[r2SCAN with half a core hole] non-crystalline In-Ga oxide of metal composition In:Ga = 1:5, O atom (neighbours Ga at 1.88 Å (which has 4 O), Ga at 1.90 Å (4 O), Ga at 1.93 Å (4 O); 3.81 Å from the defect) at an O vacancy (charge +2; the missing O was bonded to 3 Ga; nearest metals Ga at 1.7 Å, Ga at 2.1 Å, Ga at 2.2 Å, Ga at 2.5 Å and Ga at 3.3 Å), spectral broadening 1 eV, measured ZnO peak used as the energy calibration standard (remark: such values missed their lab check; a learned potential made the glass): onset of the O K-edge absorption (where the cross-section reaches 0.25 Mb) = 532.98 eV, centroid of the O K-edge absorption (over 528 to 548 eV) = 539.06 eV, peak energy of the O K-edge absorption (1st of 3 peaks) = 535.6 eV, peak energy of the O K-edge absorption (2nd of 3 peaks) = 537.4 eV, peak energy of the O K-edge absorption (3rd of 3 peaks) = 540.7 eV
[LAK with a full core hole on r2SCAN geometries] amorphous In-Ga oxide (In:Ga = 1:2), O atom (neighbours Ga at 1.83 Å (which has 4 O), In at 2.12 Å (5 O), In at 2.26 Å (6 O)), defect-free, quenched sample 5, 1 eV broadening, energy scale calibrated to ZnO's measured peak (remark: such values missed their lab check; a learned potential made the glass): onset of the O K-edge absorption (where the cross-section reaches 0.25 Mb) = 532.02 eV, centroid of the O K-edge absorption (over 528 to 548 eV) = 537.96 eV, peak energy of the O K-edge absorption (the only peak) = 533.8 eV
[r2SCAN with a full core hole] amorphous InGaZnO_x (In/Ga/Zn molar ratio 1/2/1), O atom (neighbours Ga at 1.81 Å (which has 4 O), Ga at 1.85 Å (4 O), Zn at 1.98 Å (4 O)), quench 5, defect-free, rearranged to lower energy, 1 eV broadening, energies calibrated to expt. ZnO peak (remark: such values missed their lab check; a learned potential made the glass): onset of the O K-edge absorption (where the cross-section reaches 0.25 Mb) = 532.54 eV, centroid of the O K-edge absorption (over 528 to 548 eV) = 539.08 eV, peak energy of the O K-edge absorption (1st of 3 peaks) = 535.1 eV, peak energy of the O K-edge absorption (2nd of 3 peaks) = 537.6 eV, peak energy of the O K-edge absorption (3rd of 3 peaks) = 543.8 eV
[r2SCAN with a full core hole] non-crystalline In-Zn oxide of metal composition In:Zn = 1:2, O atom (neighbours Zn at 1.91 Å (which has 4 O), Zn at 1.93 Å (4 O), In at 2.15 Å (5 O); 3.14 Å from the defect) at an O vacancy (charge +2; the missing O was bonded to 1 In and 3 Zn; nearest metals Zn at 2.5 Å, In at 2.8 Å, Zn at 2.9 Å, Zn at 3.0 Å and Zn at 3.1 Å), spectral broadening 1 eV, measured ZnO peak used as the energy calibration standard (remark: such values missed their lab check; a learned potential made the glass): onset of the O K-edge absorption (where the cross-section reaches 0.25 Mb) = 530.96 eV, centroid of the O K-edge absorption (over 528 to 548 eV) = 538.70 eV, peak energy of the O K-edge absorption (1st of 4 peaks) = 534.1 eV, peak energy of the O K-edge absorption (2nd of 4 peaks) = 537.7 eV, peak energy of the O K-edge absorption (3rd of 4 peaks) = 539.5 eV, peak energy of the O K-edge absorption (4th of 4 peaks) = 544.7 eV
[r2SCAN with a full core hole] amorphous InGaZnO_x (In/Ga/Zn molar ratio 1/1/2), O atom (neighbours Ga at 1.82 Å (which has 4 O), Zn at 1.93 Å (4 O), Ga at 1.93 Å (4 O); 2.91 Å from the defect) at an O vacancy (charge 0; the missing O was bonded to 2 In and 1 Ga; nearest metals Ga at 1.5 Å, In at 1.7 Å, In at 2.2 Å, Ga at 3.3 Å and Ga at 3.5 Å), spectral broadening 1 eV, measured ZnO peak used as the energy calibration standard (remark: such values missed their lab check; a learned potential made the glass): onset of the O K-edge absorption (where the cross-section reaches 0.25 Mb) = 532.14 eV, centroid of the O K-edge absorption (over 528 to 548 eV) = 538.84 eV, peak energy of the O K-edge absorption (1st of 2 peaks) = 536.1 eV, peak energy of the O K-edge absorption (2nd of 2 peaks) = 541.9 eV
[LAK with a full core hole on r2SCAN geometries] amorphous In-Ga-Zn oxide (In:Ga:Zn = 1:4:1), O atom (neighbours Ga at 1.82 Å (which has 4 O), In at 2.17 Å (6 O), Ga at 2.24 Å (5 O); 3.92 Å from the defect) at an O vacancy (charge +2; the missing O was bonded to 2 Ga and 1 Zn; nearest metals Ga at 2.2 Å, Zn at 2.5 Å, Ga at 2.9 Å, Ga at 3.0 Å and Ga at 3.2 Å), 1 eV broadening, energy scale calibrated to ZnO's measured peak (remark: such values missed their lab check; a learned potential made the glass; includes a lasting rearrangement of the glass): onset of the O K-edge absorption (where the cross-section reaches 0.25 Mb) = 531.41 eV, centroid of the O K-edge absorption (over 528 to 548 eV) = 538.32 eV, peak energy of the O K-edge absorption (1st of 4 peaks) = 532.4 eV, peak energy of the O K-edge absorption (2nd of 4 peaks) = 534.5 eV, peak energy of the O K-edge absorption (3rd of 4 peaks) = 538.3 eV, peak energy of the O K-edge absorption (4th of 4 peaks) = 543.4 eV
[LAK with a full core hole on r2SCAN geometries] non-crystalline Ga-Zn oxide of metal composition Ga:Zn = 1:1, O atom (of a hydroxyl; neighbours Zn at 1.96 Å (which has 4 O), Zn at 2.04 Å (4 O), Zn at 2.12 Å (4 O); H at 0.979 Å; 0.98 Å from the defect) at interstitial H (charge +1; as a hydroxyl; nearest metals Zn at 2.4 Å, Zn at 2.4 Å, Zn at 2.6 Å, Ga at 2.7 Å and Zn at 2.7 Å), spectral broadening 1 eV, measured ZnO peak used as the energy calibration standard (remark: such values missed their lab check; a learned potential made the glass; includes a lasting rearrangement of the glass): onset of the O K-edge absorption (where the cross-section reaches 0.25 Mb) = 534.02 eV, centroid of the O K-edge absorption (over 528 to 548 eV) = 539.35 eV, peak energy of the O K-edge absorption (1st of 3 peaks) = 536.5 eV, peak energy of the O K-edge absorption (2nd of 3 peaks) = 538.2 eV, peak energy of the O K-edge absorption (3rd of 3 peaks) = 543.3 eV
[r2SCAN with half a core hole] amorphous InGaZnO_x (In/Ga/Zn molar ratio 1/3/6), O atom (neighbours Zn at 1.87 Å (which has 4 O), Zn at 1.91 Å (4 O), Zn at 1.92 Å (4 O)), quenched sample no. 7, free of defects, convolved with a 1 eV broadening function, energies calibrated on the observed peak of ZnO (remark: such values missed their lab check; a learned potential made the glass): onset of the O K-edge absorption (where the cross-section reaches 0.25 Mb) = 531.36 eV, centroid of the O K-edge absorption (over 528 to 548 eV) = 538.83 eV, peak energy of the O K-edge absorption (1st of 3 peaks) = 533.3 eV, peak energy of the O K-edge absorption (2nd of 3 peaks) = 537.8 eV, peak energy of the O K-edge absorption (3rd of 3 peaks) = 545.3 eV